Computed values

Rh (elemental rhodium) (Fm-3m), free-standing 1.76 nm thick (111) film, 8 atomic layers / PBEsol + non-self-consistent spin-orbit coupling on rescaled r2SCAN geometries (remark: the relaxation wasn't fully converged; functionals differ widely on its moments) / electronic density of states at the Fermi energy, N(EF) 1.28 states/(eV atom)
OH⁻ attack on a Si(OH)3-OSiH3 cluster representing SiO2 with Si–O bond rupture in aqueous medium, 3 further explicit waters, etchant at 1 mol/L, associative path / ωB97M-V/SMD//B3LYP-D4 (remark: this method missed its lab check; the change with temperature is unreliable) / Gibbs free energy barrier at 80 °C (largest rise from the reactants or any preceding minimum) 56.6 kJ/mol / log₁₀(k_TST/s⁻¹) per bond (80 °C, [etchant] = 1 M) 4.5
Cu (copper) (Fm-3m), N-P pair (interstitial N and P on Cu's site), 108-site supercell / PBEsol on rescaled r2SCAN geometries (remark: not checked against measurements; only an order of magnitude, with no vibrational entropy) / equilibrium log₁₀[c_pair/(c1 c2)] in dilute solution at 100 °C (c1 and c2 for unpaired atoms, all concentrations per host atom) 6.8 / equilibrium log₁₀[c_pair/(c1 c2)] in dilute solution at 400 °C (c1 and c2 for unpaired atoms, all concentrations per host atom) 4.1
a-InGaO (In:Ga = 1:1), In atom (bonded to 6 O; 3.98 Å from the defect) at interstitial H (charge +1; as a hydroxyl; nearest metals Ga at 2.5 Å, Ga at 2.7 Å, In at 2.7 Å, In at 2.7 Å and Ga at 2.8 Å) / HSE06 on r2SCAN geometries (remark: such values missed their lab check, which had only other elements; a learned potential made the glass) / ¹¹⁵In quadrupolar coupling constant C_Q 211 MHz
baddeleyite-type hafnium(IV) oxide, Pd at the Hf position (Pd_Hf), net spin 1 μB at charge -3 and 0 μB at charge -4 / HSE (remark: it has rearranged away from the named sites; a lower electronic state was found; such energies were too low in their lab check) / vertical defect-to-conduction-band transition energy, initial charge -4 2.83 eV
the gas-phase ion-pair formation e⁻ + Al(OEt) → Al⁺ + OEt⁻ + e⁻ / r2SCAN-D4//ωB97X-D3(BJ) (remark: not checked against measurements) / thermodynamic threshold energy at 0 K 9.44 eV
clean α-Al2O3(0001), C atom (in C6H16NSi; bonded to H, 2 C and N; one of 2 alike) of reacted SiH3(NiPr2) (split into C6H16NSi (on Al and O) and H (on Al)), coverage 0.73 per nm² / r2SCAN ΔSCF on r2SCAN+rVV10 geometries (remark: its lab check passed, but had no case like this; other products may be lower) / C 1s BE (vs. E_vac of the adsorbate-free surface, one-point calibration to experiment) 291.33 eV
Cl substituting for Si at the coincidence interface of Si-terminated CoSi2(111) with β-Si3N4(0001), substituting on the most open Si site, one solute atom per 0.49 nm², matched at 4:1 surface cells, rotated by 0°, Si3N4 strained by -1.2% and -1.2% / r²SCAN (remark: not checked against measurements; an idealized interface, with no sites tried inside the Si3N4) / segregation energy relative to a substitutional site in bulk CoSi2 (negative = favorable segregation) -0.34 eV
a vacancy of S in free-standing monolayer MoS2 (2H) under 2% biaxial tension / HSE (remark: such sites, shapes and spins missed their lab check) / μ_spin, net, at charge +1 1 μB / μ_spin, net, at charge 0 0.0 μB
amorphous InGaZnO4 of low density (4.75 g/cm³), In atom (neighbours O at 2.07, 2.10, 2.10 and 2.44 Å; H at 1.80 Å; nearest metal Ga at 3.05 Å; 1.8 Å from the defect) at interstitial H (charge -1; as H on metal; nearest metals In at 1.8 Å, Ga at 3.0 Å, Ga at 3.0 Å, In at 3.0 Å and Zn at 3.1 Å) / r²SCAN (remark: not checked against measurements; a learned potential made the glass; usually not the lowest form at this charge; without the cell's charged background, about 0.2 eV higher per unit of positive charge; with the core hole its sign may differ) / initial-state In 1s core-level binding energy shift relative to the In average in the defect-free film -0.43 eV / In 1s binding energy shift without final-state effects, relative to the same atom in the absence of the defect -0.82 eV
amorphous In-Zn oxide (In:Zn = 1:1), O atom (bonded to 2 In and 2 Zn; 2.65 Å from the defect) at an O vacancy holding one H (charge -1; as H on metal; the missing O was bonded to 2 In and 1 Zn; nearest metals In at 1.6 Å, In at 1.8 Å, Zn at 2.3 Å, In at 3.2 Å and In at 3.3 Å) / HSE06 on r2SCAN geometries (remark: such values missed their lab check; a learned potential made the glass; the structure isn't a minimum in HSE06; it may ionize in a larger cell; metals trap two of the electrons, and in HSE06 such forms are almost never as stable as charge +1) / ¹⁷O quadrupolar coupling constant C_Q -1.02 MHz
gas-phase reaction MoOI3 → MoOI2 + I / r2SCAN-D4//PBE0-D3(BJ) (remark: not checked against measurements) / ΔrH(298 K) 226.2 kJ/mol